compound; space group; case; theory; remark; result
Y2Mn3CoGa4; P-4m2; -; PBEsol+DMFT; not the ground state; "highest long-lived on-site d-electron moment in the paramagnetic (PM) phase 3.379 μ_B; max. d-shell μ_inst 3.573 μ_B"
Sc3NiGa2Al3; P-62m; -; PBEsol+DMFT; -; "highest long-lived on-site d-electron moment in the paramagnetic (PM) phase 0.033 μ_B; max. d-shell μ_inst 0.990 μ_B; quasiparticle mass enhancement 1.023"
CoRuSb2; P2_1/m; -; PBEsol+DMFT; -; "highest long-lived on-site d-electron moment in the paramagnetic (PM) phase 0.123 μ_B; max. d-shell μ_inst 1.411 μ_B; quasiparticle mass enhancement 1.268"
InMnGaF6; P312; -; PBEsol+DMFT; -; "highest long-lived on-site d-electron moment in the paramagnetic (PM) phase 4.917 μ_B; max. d-shell μ_inst 4.926 μ_B"
molybdenum(IV) telluride (MoTe2); -; 2D form, isotropic in-plane strain of +0.8%; PBEsol+DMFT; -; "highest long-lived on-site d-electron moment in the paramagnetic (PM) phase 0.057 μ_B; max. d-shell μ_inst 1.756 μ_B; quasiparticle mass enhancement 1.077"
RhCo3Ag3Pt; P-4m2; -; PBEsol+DMFT; -; "highest long-lived on-site d-electron moment in the paramagnetic (PM) phase 1.803 μ_B; max. d-shell μ_inst 1.947 μ_B"
ReRuFeAl; F-43m; same cell size and shape as MnRuFeAl; PBEsol+DMFT; -; "highest long-lived on-site d-electron moment in the paramagnetic (PM) phase 1.230 μ_B; max. d-shell μ_inst 1.962 μ_B; quasiparticle mass enhancement 2.465"
RhPt8; I4/mmm; -; PBEsol+DMFT; -; "highest long-lived on-site d-electron moment in the paramagnetic (PM) phase 0.324 μ_B; max. d-shell μ_inst 1.315 μ_B; quasiparticle mass enhancement 1.065"
manganese ditelluride (MnTe2); R-3m; -; PBEsol+DMFT; -; "highest long-lived on-site d-electron moment in the paramagnetic (PM) phase 3.075 μ_B; max. d-shell μ_inst 3.315 μ_B"
YCoNi3Sn6; Cm; biaxially strained by -3% in the (001) plane, cell otherwise fixed; PBEsol+DMFT; -; "highest long-lived on-site d-electron moment in the paramagnetic (PM) phase 0.107 μ_B; max. d-shell μ_inst 1.313 μ_B; quasiparticle mass enhancement 1.146"
VSnS3Se; Pm; -; PBEsol+DMFT; -; "highest long-lived on-site d-electron moment in the paramagnetic (PM) phase 0.848 μ_B; max. d-shell μ_inst 1.918 μ_B; quasiparticle mass enhancement 1.718"
Ti5Si; R32; pressure: 2.5 GPa; PBEsol+DMFT; -; "highest long-lived on-site d-electron moment in the paramagnetic (PM) phase 0.184 μ_B; max. d-shell μ_inst 1.666 μ_B; quasiparticle mass enhancement 1.200"
Ti2VS4Te2; P3m1; -; PBEsol+DMFT; -; "highest long-lived on-site d-electron moment in the paramagnetic (PM) phase 0.794 μ_B; max. d-shell μ_inst 2.024 μ_B; quasiparticle mass enhancement 1.559"
V2Pt3S4Se6; P3m1; biaxially strained by -0.75% in the (0001) plane; PBEsol+DMFT; -; "highest long-lived on-site d-electron moment in the paramagnetic (PM) phase 1.350 μ_B; max. d-shell μ_inst 2.092 μ_B; quasiparticle mass enhancement 2.102"
vanadium(IV) telluride (VTe2); P6_3mc; -; PBEsol+DMFT; -; "highest long-lived on-site d-electron moment in the paramagnetic (PM) phase 1.046 μ_B; max. d-shell μ_inst 2.145 μ_B; quasiparticle mass enhancement 2.010"
AgCu2MnSe4; Ama2; -; PBEsol+DMFT; -; "highest long-lived on-site d-electron moment in the paramagnetic (PM) phase 3.697 μ_B; max. d-shell μ_inst 3.882 μ_B"
Ta7Co6 mu phase; -; biaxially strained by -1% in the (0001) plane; PBEsol+DMFT; -; "highest long-lived on-site d-electron moment in the paramagnetic (PM) phase 0.165 μ_B; max. d-shell μ_inst 1.462 μ_B; quasiparticle mass enhancement 1.192"
Ba2YFe3O8; P4/mmm; biaxially strained by -0.75% in the (100) plane; PBEsol+DMFT; -; "highest long-lived on-site d-electron moment in the paramagnetic (PM) phase 4.651 μ_B; max. d-shell μ_inst 4.684 μ_B"
Mn3Sn; P63/mmc; at 4 GPa; PBEsol+DMFT; -; "highest long-lived on-site d-electron moment in the paramagnetic (PM) phase 1.923 μ_B; max. d-shell μ_inst 2.626 μ_B"
Co5Al; P-62m; biaxially strained by +1% in the (0001) plane; PBEsol+DMFT; -; "highest long-lived on-site d-electron moment in the paramagnetic (PM) phase 0.611 μ_B; max. d-shell μ_inst 1.540 μ_B; quasiparticle mass enhancement 1.978"
MnFePt2Ni4; Pmm2; -; PBEsol+DMFT; -; "highest long-lived on-site d-electron moment in the paramagnetic (PM) phase 3.682 μ_B; max. d-shell μ_inst 3.823 μ_B"
MgMoF6; P-31c; biaxially strained by -1.6% in the (0001) plane; PBEsol+DMFT; -; "highest long-lived on-site d-electron moment in the paramagnetic (PM) phase 1.893 μ_B; max. d-shell μ_inst 2.109 μ_B"
HfFe4Al8; I4/mmm; at 7.5 GPa; PBEsol+DMFT; -; "highest long-lived on-site d-electron moment in the paramagnetic (PM) phase 0.786 μ_B; max. d-shell μ_inst 1.804 μ_B; quasiparticle mass enhancement 2.228"
ordered W0.5Mo0.5Se0.25Te1.75; Cm; biaxially strained by +1% in the (100) plane; PBEsol+DMFT; -; "highest long-lived on-site d-electron moment in the paramagnetic (PM) phase 0.031 μ_B; max. d-shell μ_inst 1.784 μ_B"
Ta4FeP; P4/mcc; biaxially strained by -2.4% in the (001) plane; PBEsol+DMFT; -; "highest long-lived on-site d-electron moment in the paramagnetic (PM) phase 0.141 μ_B; max. d-shell μ_inst 1.702 μ_B; quasiparticle mass enhancement 1.061"
Ba3MgRh2O8; P-3m1; -; PBEsol+DMFT; -; "highest long-lived on-site d-electron moment in the paramagnetic (PM) phase 0.634 μ_B; max. d-shell μ_inst 1.377 μ_B"
SrFe2Se4; I4/m; biaxially strained by +0.8% in the (001) plane; PBEsol+DMFT; -; "highest long-lived on-site d-electron moment in the paramagnetic (PM) phase 1.061 μ_B; max. d-shell μ_inst 2.079 μ_B; quasiparticle mass enhancement 2.280"
MnCr2Co3; C2/m; same cell size and shape as MnPt2Co3; PBEsol+DMFT; -; "highest long-lived on-site d-electron moment in the paramagnetic (PM) phase 3.485 μ_B; max. d-shell μ_inst 3.668 μ_B"
Ti2Ir3Ni2Al3; P4mm; -; PBEsol+DMFT; -; "highest long-lived on-site d-electron moment in the paramagnetic (PM) phase 0.209 μ_B; max. d-shell μ_inst 1.597 μ_B; quasiparticle mass enhancement 1.179"
NiGaSi2O6; R3; R3 order with 23% unlike pairs; PBEsol+DMFT; -; "highest long-lived on-site d-electron moment in the paramagnetic (PM) phase 1.864 μ_B; max. d-shell μ_inst 1.904 μ_B"
IrCuO4; I41md; -; PBEsol+DMFT; -; "highest long-lived on-site d-electron moment in the paramagnetic (PM) phase 0.015 μ_B; max. d-shell μ_inst 0.443 μ_B; quasiparticle mass enhancement 1.003"
BaVCoP2; I-4m2; -; PBEsol+DMFT; -; "highest long-lived on-site d-electron moment in the paramagnetic (PM) phase 0.661 μ_B; max. d-shell μ_inst 1.974 μ_B; quasiparticle mass enhancement 1.618"